At the DFT-LDA level, cubic perovskite RbMnF<sub>3</sub> (remark: not the ground state; doubtful: it includes the strain energy of another functional's geometry) shows a formation enthalpy of -2.71 eV/atom.
According to r²SCAN+D4, BiSbS3 in C2 (+3% biaxial strain in the (001) plane) has a hole effective mass (harmonic mean over directions) of 0.960 mₑ, an E<sub>strain</sub> of 4.815 meV per atom and a mean in-plane normal stress in the tension-positive convention of 0.905 GPa.
According to rVV10, trigonal In-Al-Bi compound InAl<sub>2</sub>Bi<sub>3</sub> in P3m1, trigonal has a mean atomic volume of 27.8 Å3/atom.
According to MACE-MPA-0 (machine-learned potential), tetragonal strontium titanium niobium oxide Sr<sub>2</sub>TiNbO<sub>6</sub> in P4/mmm, tetragonal (-1.6% biaxial strain in the (110) plane) has a mean atomic volume of 12.7 Å3/atom.